Calculated properties

compound	space group	case	theory	result	experiment
LaFeCo₂	R-3m	-	SevenNet-0 (machine-learned potential)	G_Hill 24.52 GPa; Hill Young's modulus EH 66.11 GPa; c11 153.6 GPa; c12 70.41 GPa; c13 33.33 GPa; c33 99.90 GPa	-
Al3GaC2O2	Fmm2	-	PBEsol	G_Hill 87.51 GPa; Hill Young's modulus EH 219.0 GPa; maximum phonon frequency at Γ (simulation cell) 802.4 1/cm; mixing enthalpy with respect to P-4m2 Al₂CO and P-4m2 Ga₂CO -12.31 meV/atom; Poisson's ratio νH in the Hill approximation 0.251; isotropic aggregate VP 8.376 km s⁻¹	-
ZnAl2SnBi4	I-42m	-	PET-OMAD-S (machine-learned potential)	G_Hill 17.79 GPa; Hill Young's modulus EH 46.37 GPa; c11 53.87 GPa; c12 31.60 GPa; c13 31.82 GPa; c33 55.18 GPa	-
LiScTe₂	R-3m	-	PBEsol	G_Hill 24.94 GPa; Hill Young's modulus EH 61.73 GPa; c11 82.72 GPa; c12 21.93 GPa; c13 21.98 GPa	-
TiNbCu	P4/nmm	-	PET-OMat-S (machine-learned potential)	G_Hill 35.23 GPa; Hill Young's modulus EH 97.26 GPa; c11 177.4 GPa; c12 123.8 GPa; c13 100.3 GPa; c33 215.1 GPa	-
RbBa₂SbO	P4/mmm	-	PBEsol	G_Hill 24.72 GPa; Hill Young's modulus EH 61.20 GPa; c11 72.03 GPa; c12 32.08 GPa; c13 15.27 GPa; c33 80.97 GPa	-
SrCaMgAsSb	Cmc2₁	-	PBEsol	G_Hill 24.53 GPa; Hill Young's modulus EH 61.11 GPa; Poisson's ratio νH in the Hill approximation 0.245; isotropic aggregate VP 4.252 km s⁻¹; isotropic aggregate VS 2.469 km s⁻¹	-
Zr₃Ti₃Ge₂Si	P-62m	-	PET-OMat-S (machine-learned potential)	G_Hill 68.49 GPa; Hill Young's modulus EH 173.9 GPa; c11 209.6 GPa; c12 85.12 GPa; c13 91.55 GPa; c33 177.6 GPa	-
InAlGa2Sb3As	Pm	-	PBEsol	G_Hill 25.38 GPa; Hill Young's modulus EH 65.31 GPa; Poisson's ratio νH in the Hill approximation 0.287; empirical-model Hv 3.833 GPa; isotropic aggregate VP 4.031 km s⁻¹; isotropic aggregate VS 2.205 km s⁻¹	-
SnSi3	P2/m	-	PET-OMAD-S (machine-learned potential)	G_Hill 35.27 GPa; Hill Young's modulus EH 90.59 GPa; Poisson's ratio νH in the Hill approximation 0.284; empirical-model Hv 5.327 GPa; isotropic aggregate VP 5.676 km s⁻¹; isotropic aggregate VS 3.117 km s⁻¹	-
K₂CaMgAs₂	P-4m2	-	PET-OMat-S (machine-learned potential)	G_Hill 14.54 GPa; Hill Young's modulus EH 36.31 GPa; c11 51.07 GPa; c12 9.04 GPa; c13 14.46 GPa; c33 39.16 GPa	-
GaBP₂	P-4m2	-	PET-OMAD-S (machine-learned potential)	G_Hill 70.87 GPa; Hill Young's modulus EH 176.3 GPa; c11 218.3 GPa; c12 46.18 GPa; c13 74.80 GPa; c33 205.5 GPa	-
GaAlTe3	R32	-	PET-OMAD-S (machine-learned potential)	G_Hill 13.89 GPa; Hill Young's modulus EH 38.47 GPa; c11 83.90 GPa; c12 49.10 GPa; c13 37.96 GPa; c33 84.79 GPa	-
zinc-blende aluminum arsenide	F-43m	1.5 GPa	PBEsol	G_Hill 39.46 GPa; Hill Young's modulus EH 101.4 GPa; c11 113.6 GPa; c12 61.12 GPa; c44 51.89 GPa	AlAs (F-43m) at ambient pressure: shear modulus 44 GPa, Young's modulus 116 GPa, C44 59 GPa; AlAs (zincblende, F-43m) at ambient pressure: C11 119.9 GPa, C12 57.5 GPa
lithium orthoantimonate (Li₃SbO₄)	P-43n	-	MACE-MPA-0 (machine-learned potential)	G_Hill 15.20 GPa; Hill Young's modulus EH 41.43 GPa; c11 112.5 GPa; c12 19.05 GPa; c44 5.46 GPa; maximum phonon frequency at Γ (simulation cell) 743.0 1/cm	-
AlNb2W3	P4/mmm	-	PET-MAD-S 1.6 (machine-learned potential)	G_Hill 74.60 GPa; Hill Young's modulus EH 197.6 GPa; c11 262.1 GPa; c12 142.6 GPa; c13 140.0 GPa; c33 322.5 GPa	-